Simulation summary

hydroxylated (0001) surface of α-Al2O3 with a bridging OH density of 15.3 nm⁻², reaction O-H* + Si(OEt)4 → O-Si(OEt)3* + EtOH (first ligand exchange), 1.37 nm² surface cell by rev-vdW-DF2//r²SCAN+rVV10 (remark: r2SCAN+rVV10 missed its lab check on barriers; a lower path may exist; the saddle covers only part of the step) => activation energy from the adsorbed state 0.86 eV, transition-state energy relative to the separated reactants -0.09 eV, barrier for the back reaction of the adsorbed products 1.30 eV, overall energy barrier including desorption (largest rise from any state to a later one) 0.86 eV
(2×1) Si(100) with H on every dimer atom, one each, etch step (*O)2(*SiH)SiH + HCl(g) → (*O)2SiHCl + *SiH2 (HCl breaking the Si-Si dimer bond; O inserted in two of its back bonds), 1.18 nm² surface cell by HSE06-D3(BJ)//r²SCAN+rVV10 (remark: r2SCAN+rVV10 missed its lab check on barriers) => activation energy from the adsorbed state 1.30 eV, transition-state energy relative to the separated reactants 1.14 eV, transition-state energy relative to the final state, ETS − EFS 2.58 eV, overall barrier (largest rise from any state to a later one) 1.30 eV
a-HfO2 slab with 6.7 surface OH per nm², reaction O-[C5H13O2Si]* + Hf(OtBu)4 → O-Hf(OtBu)3* + [C5H13O2Si]OtBu* (Hf(OtBu)4 = tetrakis(tert-butoxo)hafnium) at a full inhibitor layer of trimethoxy(propyl)silane (bound by Si(nPr)(OMe)3 + H* → SiC5H13O2* + CH4O; 2.5 per nm²), 1.19 nm² supercell by rev-vdW-DF2//r²SCAN+rVV10 (remark: not checked against measurements; a higher saddle may lie on the way; an unconfirmed saddle; crowded by its periodic images; one patch of a glass that a learned potential made) => activation barrier from the adsorbed state 3.39 eV
hydroxylated α-cristobalite SiO2(101) (single silanols, 4.9 OH/nm²), reaction O-TaCl4* + H → O-TaCl3* + HCl (ligand's removal by a hydrogen atom; following O-H* + TaCl5 → O-TaCl4* + HCl; the grafted Ta is bonded to one O and one OH of the surface), 1.63 nm² supercell by r²SCAN+rVV10 (remark: not checked against measurements) => activation energy from the adsorbed state 0.06 eV, transition-state energy relative to the separated reactants 0.00 eV, transition-state energy relative to the adsorbed products 0.82 eV, overall energy barrier including desorption (largest rise from any state to a subsequent one) 0.09 eV
adsorbate-free W(110), reaction MoO2Cl2 → MoO2Cl* + Cl* (dissociative adsorption), 1.13 nm² surface cell by r²SCAN+rVV10 (remark: this method missed its lab check on barriers; a lower path may exist; no saddle was found) => ΔE‡ (from the start of the path) 0.00 eV
hydrogen-terminated Ge(001)-2×1 surface, reaction Si (second layer) + Ge (top layer) → Si (top layer) + Ge (second layer) (direct exchange between the top two layers; the two bonded atoms swap places directly, with no adatom or vacancy to help), 2.56 nm² surface cell by HSE06-D3(BJ)//r²SCAN+rVV10 (remark: not checked against measurements) => forward reaction barrier, Ea,fwd 3.19 eV, reverse barrier height Eb,rev 3.31 eV
OH- and NH-terminated β-Si3N4(0001) (6.0 OH/nm², 6.0 NH/nm²), reaction O-H* + RuCpEt(CO)2 → O-RuEt(CO)2* + CpH (RuCpEt(CO)2 = dicarbonyl(cyclopentadienyl)(ethyl)ruthenium), 1.50 nm² supercell by optB88-vdW//r²SCAN+rVV10 (remark: r2SCAN+rVV10 missed its lab check on barriers; the slab has a lower form) => activation barrier from the adsorbed state 1.55 eV, transition-state energy relative to the separated reactants 0.73 eV
clean TiN(100) surface, reaction Mo(MeCp)(CO)2(NO) → O* + C8H7MoNO2* (Mo(MeCp)(CO)2(NO) = dicarbonyl(methylcyclopentadienyl)(nitrosyl)molybdenum), 1.16 nm² supercell by RPBE//r²SCAN+rVV10 (remark: r2SCAN+rVV10 missed its lab check on barriers) => activation barrier from the adsorbed state 0.56 eV, transition-state energy relative to the separated reactants 0.16 eV
clean 2×1 surface of pseudomorphic Si0.75Ge0.25(001) with the Si in-plane lattice parameter (in-plane strain −1.0%), reaction BH3(g) → BH2* + H* (dissociative adsorption; BH2 goes to the Ge atom and H to the Si atom) at the two atoms of one dimer (bare Si and bare Ge), 2.36 nm² surface cell by rev-vdW-DF2//r²SCAN+rVV10 (remark: r2SCAN+rVV10 missed its lab check on barriers; one random arrangement of the alloy) => activation energy from the adsorbed state 0.14 eV, transition-state energy relative to the separated reactants -1.44 eV
amorphous Ta2O5 with an areal OH density of 4.7 groups/nm², reaction O-Hf(C5H5)(NMe2)2* + H2O → O-Hf(C5H5)(NMe2)(OH)* + HNMe2 (co-reactant's ligand exchange; following O-H* + HfCp(NMe2)3 → O-Hf(C5H5)(NMe2)2* + HNMe2; the grafted Hf is bonded to one O of the surface), 1.27 nm² surface cell by r²SCAN+rVV10 (remark: this method missed its lab check on barriers; a higher saddle may lie on the way; a lower path may exist; one patch of a glass that a learned potential made; the barrier may be largely the molecule's release from another site) => activation energy from the adsorbed state 0.54 eV, transition-state energy relative to the separated reactants -0.28 eV
clean ruthenium (0001) surface, reaction C4H9S* → C4H8 + SH* at a full inhibitor layer of butanethiol (bound by BuSH → C4H9S* + ½ H2; 5.7 per nm²), 1.57 nm² supercell by rev-vdW-DF2//r²SCAN+rVV10 (remark: r2SCAN+rVV10 missed its lab check on layers' densities and losses; a lower path may exist) => activation energy (E_act) 1.62 eV
α-AlF3(11-20), ligand transfer F* + Al(CH3)3 → CH3* + AlF(CH3)2, which hands CH3 to a top Al atom (originally bonded to 5 F), 1.39 nm² surface cell by r²SCAN+rVV10 (remark: this method missed its lab check on barriers; a higher saddle may lie on the way) => activation energy from the adsorbed state 0.31 eV, transition-state energy relative to the separated reactants -1.78 eV, ETS − E_products(ads) 0.43 eV, overall barrier including desorption (largest rise from any state to a later one) 1.91 eV